With HSE06, we obtain for Mg2GeSiN4 (Pmn2_1, No. 31) an ε_s of 8.3. With r²SCAN, we obtain for BaGeTeO6 (P312) an ε_s of 9.7. With r²SCAN, we obtain for Ba5Sc6O14 (Cmc21) an ε_s of 13.0. With HSE06, we obtain for wolframite-type scandium tantalate an ε_s of 21.2.